Calculated properties

Formula	Space group	Case	Functional	Remark	Result
bare bixbyite In2O3(111)	-	C atom (bonded to 3 H and N; 4.9 Å above the adsorbate-free surface's top heavy atom; one of 2 alike) of intact adsorbed Hf(NEtMe)4, coverage 0.56 per nm²	PBEsol ΔSCF on r2SCAN+rVV10 geometries	its lab check passed, but had no case like this	C 1s binding energy (referenced to the vacuum level of the adsorbate-free surface, calibrated to one measured line) 290.64 eV
Al on Si's site with added H near the interface of nitrided SiO2 on the polar faces of 4H-SiC	-	5.8 Å into the 4H-SiC from interface 1, the Si face, (0001), of 4H-SiC against nitrided SiO2	TASK	one site in one model; a metastable level in HSE06; the same calculation in HSE06 missed its lab check	(-1/-2) charge transition level above the VBM of 4H-SiC 1.40 eV
amorphous LaAlO3	-	reaction Al-O + HCl → Al-Cl + H-O of one molecule with one Al-O bond, at one 1.76 Å bond picked as typical, with the attacked Al bonded to 4 O, and the leaving O to 2 Al and 1 La at angles of 120° and 134° to the bond	rev-vdW-DF2 on r2SCAN+rVV10 geometries	the same calculation in r2SCAN+rVV10 missed its lab check on reaction energies; a learned potential made the glass; other bonds change too; the search is unsure in glasses with a metal; the molecule falls apart with no barrier; the attacked bond doesn't fully break	energy of the product minus that of the free molecule plus the empty glass 0.82 eV
unmodified nickel (111)	-	ordered monolayer of the amine C4H11N (R-NH2 → RNH2*, R = butyl), 4.81 molecules per nm², 1 per cell	optB88-vdW on rev-vdW-DF2 geometries	not checked against measurements; noisy by about 0.05 eV	work function of the bare surface 5.38 eV
Ir(111), with a quarter layer of O in fcc hollows (2×2)	-	band of the rock of CH2 bonded to C and Ir (mixed with the skeletal bend at C bonded to three C and Ru; one mode per cell) at the reacting site after the step Ru(EtCp)2 → C14H17Ru* + H* (Ru(EtCp)2 dissociates at a C-H bond of an ethyl's CH3), 1.0 nm² cell	PBEsol	not checked against measurements; the product may have lower forms	out-of-plane IR intensity per cell 0.0 km/mol
reaction Ru(Me-amd)2* → Ru(Me-amd)* + Me-amd* on Al/Ru-terminated RuAl(110)	-	Me-amd: N,N'-dimethylacetamidinate	rev-vdW-DF2	the barrier may be far too high, as the path may not begin at the reactant's lowest pose	d_TS(Ru-N), breaking bond 3.10 Å; modulus of the imaginary harmonic frequency of the transition structure on a rigid slab 61 cm^-1; Bader charge on the adsorbate in the transition state (net) -1.45 e; ZPE correction to the forward barrier -0.03 eV
gaseous Zr(OMe)3(PH3)	-	name: trimethoxo(phosphine)zirconium	ωB97M-V//ωB97X-D3(BJ)	not checked against measurements	adiabatic ionisation energy 4.59 eV
CoSi₂	#225	Zn substitutional on Co	optB86b-vdW on r2SCAN geometries	not checked against measurements	heat of solution of zinc (references: bulk Zn and bulk Co) 2.23 eV
gallium zinc oxide (amorphous, 5 Ga per 1 Zn)	-	Ga atom (bonded to 4 O; 3.39 Å from the defect) at an O vacancy holding two H (charge 0; as two H on metals; the missing O was bonded to 3 Ga; nearest metals Ga at 1.7 Å, Ga at 1.9 Å, Ga at 2.3 Å, Ga at 3.3 Å and Ga at 3.4 Å)	HSE06 on r2SCAN geometries	such values missed their lab check; a learned potential made the glass; the sign means little, as η is near 1	C_Q (e²qQ/h) of ⁷¹Ga -16.1 MHz
wurtzite InN	P63mc	interstitial Mn	r²SCAN	a lower state may be missing	N_unpaired (q = +3) 4; N_unpaired (q = +2) 5; on-site magnetic moment of Mn in the +3 charge state, integrated over the PAW sphere 3.48 μ_B; on-site magnetic moment of Mn in the +2 charge state, integrated over the PAW sphere 4.14 μ_B
monoclinic ZrO₂	-	Mn substitutional on Zr, net spin 1 μB at charge +2 and 2 μB at charge +1	HSE06	the spin is unsure; may be a broken-symmetry spin state; such values missed their lab check	lattice relaxation energy in charge state +2, starting from the relaxed structure of charge state +1 0.92 eV; Huang–Rhys factor on the q = +2 potential energy surface, starting from the q = +1 structure 23; effective phonon energy ħΩ in charge state +2, along the +2/+1 configuration coordinate 32 meV; lattice relaxation energy in charge state +1, starting from the relaxed structure of charge state +2 1.01 eV; Huang–Rhys factor on the q = +1 potential energy surface, starting from the q = +2 structure 23; effective phonon energy ħΩ in charge state +1, along the +2/+1 configuration coordinate 38 meV
an uncharged 180° domain wall in an NbOI2-type monolayer of NbOClI (Cl above, I below)	-	started within a pair of chains, two walls per 4 cells	r2SCAN+rVV10	not checked against measurements; the wall may be at a saddle, and functionals differ widely	domain wall energy (negative if stripe domains are favored) 0.36 meV/Å; DW width, steepest-gradient estimate between rows 3.1 Å; ratio of the peak polar displacement between domain walls to that of the monodomain layer 1
lone Cu adatom on the Bi-alloyed Al(111) surface, with Bi in 25% of top-layer sites	-	-	transition-state theory on PBEsol	not checked against measurements; a lower route may have been missed; the adatom is metastable, as it's lower once it enters or rearranges the surface; the adatom is partly embedded, or the surface buckles under it; the added element's arrangement is assumed; the prefactor is assumed, and may be tenfold off	hopping rate per path in the easiest direction at 25 °C 75 s⁻¹; hopping rate per path in the easiest direction at 100 °C 15000 s⁻¹; hopping rate per path in the easiest direction at 250 °C 6.5e+06 s⁻¹; hopping rate per path in the easiest direction at 400 °C 2e+08 s⁻¹
GaAs(110) surface carrying 22.2 adsorbed fluorine atoms per nm², with no adsorbates beforehand	-	1.35 nm² cell	r2SCAN+rVV10	a rebuilt layer, which a real surface needn't reach	mean atoms-in-molecules (AIM) charge by Bader partitioning for added F with Ga coordination number 2 -0.76 e; mean F-Ga bond distance for added F coordinated to 2 Ga 1.947 Å
reaction Rh(CH2CHCHCH2)(Cp)* → Rh(CH2CHCCH2)(Cp)* + H* on Rh(211) precovered with 7.9 NH per nm²	-	1.78 nm² cell	r2SCAN+rVV10//rev-vdW-DF2	the same calculation in rev-vdW-DF2 missed its lab check on clean surfaces' barriers; the slab's lower magnetic state isn't used; it binds differently on the clean surface	transition-state destabilization relative to the clean surface, both energies referenced to the gas (positive = less stable) 2.55 eV
amorphous InGaZnO4 with 6.9 OH per nm²	-	band of the O-H stretch of hydrogen-bonded OH bonded to Ga and In (the higher in wavenumber of 2 such; one mode per cell) at the reacting site after the step O-H* + O-WF5* → (O)2WF4* + HF (earlier: WF6 binds at O-H and loses F as HF), 1.2 nm² cell	PBEsol	not checked against measurements; one small patch, and a learned potential made the glass; the product may have lower forms; rough, from few k-points	infrared intensity per cell, sum of the two in-plane polarizations 740 km/mol